Simulation summary

| Crystal | Space group | System | Method | Remark | Result |
|---|---|---|---|---|---|
| β-Si₃N₄ | - | C_Si-Hf_Si pair, charge +1, C1 symmetry, local vibrational mode: the 2nd highest of 3 | PBEsol at r2SCAN's lattice | - | harmonic wavenumber 1297 cm-1 |
| α-cristobalite SiO2(101) with 4.9 single silanols per nm² | - | band of the bend of OH bonded to Si (the 3rd highest in wavenumber of 3 such; 3 modes per cell) at the reacting site before the step Hf-O-H* + ZrCl4 → Hf-O-ZrCl3* + HCl (earlier: HfCl4 binds at O-H and loses Cl as HCl, then H2O replaces the grafted group's Cl with OH, releasing HCl (three times)), 1.6 nm² cell | rev-vdW-DF2 | such values missed their lab check in r2SCAN+rVV10; less sure, as it couples to atoms that were held | harmonic wavenumber (intensity-weighted mean) 887 cm-1 |
| α-Al₂O₃ | R3̄c, #167 | point defect Hᵢ, charge +1, C1 symmetry, local vibrational mode: the highest of 3, mainly a stretch of O-H | RPBE at r2SCAN's lattice | rough, as the stretch pulls hard on its neighbours | harmonic wavenumber 3013 cm-1 |
| diamond cubic Si | Fd-3m | interstitial F, charge +1, C2 symmetry, local vibrational mode: the only one, an asymmetric Si-F-Si stretch | RPBE at r2SCAN's lattice | - | harmonic wavenumber (64-site cell, one k-point) 561 cm-1 |
| hydroxylated monoclinic HfO2(-111), with 2.3 terminal OH and 2.3 bridging OH per nm² | - | band of the bend of OH bonded to two Hf (mixed with the antisymmetric Hf-O stretch of O bonded to three Hf; the 3rd highest in wavenumber of 5 such; one mode per cell) at the reacting site after the step O-HfCl3* + H2O → O-HfCl2(OH)* + HCl (earlier: HfCl4 binds at O-H and loses Cl as HCl), 1.3 nm² cell | PBEsol | such values missed their lab check in r2SCAN+rVV10; the product may have lower forms | harmonic wavenumber 657 cm-1 |
| Ge(100)-(2×1) surface made up of H–Ge–Ge–OH dimers with all OH groups on one side of the row | - | band of the C-C stretch of CH3 bonded to C (mixed with the N-C stretch of CH3 bonded to N; rock of CH3 bonded to C; the lower in wavenumber of 2 such; one mode per cell) at the reacting site after the step O-H* + Hf(NEtMe)4 → O-Hf(NEtMe)3* + HNEtMe, 1.3 nm² cell | r2SCAN+rVV10 | the product may have lower forms | harmonic wavenumber 1002 cm-1 |
| 4H-SiC | - | Hᵢ-Nᵢ pair, 4H polytype, charge +1, Cs symmetry, local vibrational mode: the 2nd highest of 5, a bend or wag of H across its bond to C | r2SCAN | - | harmonic wavenumber 1535 cm-1; harmonic wavenumber (D in place of the defect's H) 1154 cm-1; harmonic wavenumber (¹⁵N in place of ¹⁴N at the defect's N) 1531 cm-1; harmonic wavenumber (¹³C in place of ¹²C at a C 1.09 Å from the defect's H) 1533 cm-1 |
| gaseous GaOF⁻ | - | doublet, anion of: fluorooxogallium | ωB97X-D3(BJ) | - | harmonic wavenumber (mode 1 of 3 in ascending order) 189 cm-1; harmonic wavenumber (mode 2 of 3 in ascending order) 505 cm-1; harmonic wavenumber (mode 3 of 3 in ascending order) 755 cm-1 |
| gaseous SiHFCl⁺ | - | singlet, cation of: chlorofluorosilyl radical | ωB97X-D3(BJ) | - | harmonic wavenumber (mode 1 of 6 in ascending order) 268 cm-1; harmonic wavenumber (mode 2 of 6 in ascending order) 560 cm-1; harmonic wavenumber (mode 3 of 6 in ascending order) 677 cm-1; harmonic wavenumber (mode 4 of 6 in ascending order) 807 cm-1; harmonic wavenumber (mode 5 of 6 in ascending order) 1067 cm-1; harmonic wavenumber (mode 6 of 6 in ascending order) 2383 cm-1 |
| wurtzite GaN | P63mc | B on Ga's site next to Zn on Ga's site, charge -1, C1 symmetry, local vibrational mode: the 7th highest of 8, in a phonon gap | r2SCAN | its lab check passed, but had no case like this | harmonic wavenumber 461 cm-1; harmonic wavenumber (¹⁰B in place of ¹¹B at the defect's B) 466 cm-1 |
| c-In₂O₃ | - | Zr_In-Oᵢ pair, charge +1, C1 symmetry, local vibrational mode: the 2nd highest of 2, an asymmetric Zr-O-In stretch | r2SCAN | its lab check passed, but had no case like this; may lie within the host's longitudinal optical band | harmonic wavenumber 658 cm-1; harmonic wavenumber (¹⁸O in place of ¹⁶O at the defect's O) 643 cm-1 |
| gaseous SiHBrI⁺ | - | singlet, cation of: bromoiodosilyl radical | ωB97X-D3(BJ) | - | harmonic wavenumber (mode 1 of 6 in ascending order) 117 cm-1; harmonic wavenumber (mode 2 of 6 in ascending order) 401 cm-1; harmonic wavenumber (mode 3 of 6 in ascending order) 492 cm-1; harmonic wavenumber (mode 4 of 6 in ascending order) 582 cm-1; harmonic wavenumber (mode 5 of 6 in ascending order) 790 cm-1; harmonic wavenumber (mode 6 of 6 in ascending order) 2337 cm-1 |
| gaseous O2CH⁻ | - | singlet, anion of: the neutral radical of the formato ligand | ωB97X-D3(BJ) | - | harmonic wavenumber (mode 1 of 6 in ascending order) 752 cm-1; harmonic wavenumber (mode 2 of 6 in ascending order) 1064 cm-1; harmonic wavenumber (mode 3 of 6 in ascending order) 1371 cm-1; harmonic wavenumber (mode 4 of 6 in ascending order) 1386 cm-1; harmonic wavenumber (mode 5 of 6 in ascending order) 1687 cm-1; harmonic wavenumber (mode 6 of 6 in ascending order) 2642 cm-1 |
| ZnGaInO₄ | P2/m, #10 | N_O-V_In pair, Ga and Zn ordered in rows, charge +2, C1 symmetry, local vibrational mode: the highest of 3 | RPBE at r2SCAN's lattice | its lab check passed, but had no case like this | harmonic wavenumber 1215 cm-1 |
| hafnon (HfSiO₄) | - | P_Si-V_Hf pair, charge -1, C1 symmetry, local vibrational mode: the 2nd highest of 2 found about its light atoms, in a phonon gap | r2SCAN | its lab check passed, but had no case like this; further local modes may be missing; may lie within the host's longitudinal optical band | harmonic wavenumber 716 cm-1; harmonic wavenumber (¹⁸O in place of ¹⁶O at the defect's O) 702 cm-1 |
| beta-Ga₂O₃ | - | point defect C_O, charge 0, at a 3-fold site of O, Cs symmetry, local vibrational mode: the only one | HSE06 at r2SCAN's lattice | its lab check passed, but had no case like this; may lie within the host's longitudinal optical band | harmonic wavenumber 829 cm-1 |